Computed values

Calculations on a (11-20)-oriented surface of trigonal Ni7Cu2 (P-31m) (8.5 Å thin film) with PBEsol yield a net magnetic moment μ of 0.45 μ_B/atom.
With rev-vdW-DF2, we obtain for TiNbNi2 (Imma) a density of states within about 0.4 eV of the Fermi energy of 0.751 states/eV per atom.
Calculations on rhombohedral CuMnNiGeO6 (R3) with AM05 (remark: not the ground state) yield a net magnetic moment μ of 0.40 μ_B/atom.
Calculations on a substitutional tin impurity at the bismuth site (Sn_Bi) in tetragonal CaCuBi (P4/nmm) (on 1 of 8 sublattice sites) with HSEsol yield a density of states within about 0.4 eV of the Fermi energy of 0.119 states/eV per atom.